r2SCAN+rVV10 predicts that Ag$_{2}$MgGeO$_{4}$ [I-4] has a formation energy of -1.5 eV per atom.
r2SCAN+rVV10 gives LuTe$_{3}$ (lutetium tritelluride) [Cmcm] a formation energy of -0.9 eV per atom.
HSEsol gives tetragonal perovskite lead(II) titanate a formation energy of -2.4 eV per atom. Measurements on it find a formation enthalpy of -286.5 kcal/mol (distorted CaTiO3 type, 298 K).
r2SCAN+rVV10 predicts that InGaAsP [R3m] has a formation energy of -0.3 eV per atom.
r2SCAN predicts that Mn3Co4Ge [I4/mmm] has a formation energy of -0.2 eV per atom.
r2SCAN predicts that Sc$_{5}$TlGa$_{2}$ [I4/mcm] has a formation energy of -0.5 eV per atom.
HSE06 gives Sc$_{4}$InN$_{3}$ [P6$_{3}$/mmc] a formation energy of -1.7 eV per atom.
r2SCAN+rVV10 predicts that Na$_{2}$LiAlP$_{2}$ [Ibam] has a formation energy of -0.8 eV per atom.
r2SCAN gives Zr$_{7}$IrO$_{16}$ [P1] a formation energy of -3.3 eV per atom.
r2SCAN gives Y$_{3}$P$_{2}$S [Immm] a formation energy of -2.1 eV per atom.
r2SCAN+rVV10 predicts that RbHoP$_{2}$O$_{7}$ [P2$_{1}$/c] has a formation energy of -3.0 eV per atom.
HSE06 predicts that BaSnCl2F2 [P4mm] has a formation energy of -2.5 eV per atom.
r2SCAN+rVV10 gives defect chalcopyrite cadmium gallium sulfide [I-4] a formation energy of -0.8 eV per atom.
r2SCAN predicts that Ba2CaWO6 [I4/m] has a formation energy of -3.1 eV per atom.
r2SCAN gives RbNi$_{3}$As$_{2}$ [C2/m] a formation energy of -0.4 eV per atom.
r2SCAN predicts that Pt$_{4}$Zn$_{3}$Al [I4/mmm] has a formation energy of -0.8 eV per atom.
r2SCAN predicts that Ca$_{2}$Rh$_{3}$Ga$_{9}$ [C2/c] has a formation energy of -0.7 eV per atom.
r2SCAN gives TiCoNi$_{2}$ [Amm2] a formation energy of -0.3 eV per atom.
r2SCAN+D4 predicts that ZrTe$_{5}$ (zirconium pentatelluride) [Cmcm] (no spin) has a formation energy of -0.6 eV per atom.
r2SCAN predicts that Ni$_{13}$ZnGe$_{8}$ [P3$_{1}$21] has a formation energy of -0.3 eV per atom.
r2SCAN predicts that BaCu$_{4}$O$_{4}$ [P4/nbm] has a formation energy of -1.1 eV per atom.
r2SCAN+rVV10 gives YAlSe$_{3}$ [P2$_{1}$/c] a formation energy of -1.5 eV per atom.
r2SCAN+rVV10 predicts that Hf$_{2}$Mn [I4/mcm] has a formation energy of 0.0 eV per atom.
r2SCAN+U predicts that Li$_{5}$Fe$_{3}$Ti$_{2}$O$_{10}$ [P-1] has a formation energy of -2.4 eV per atom.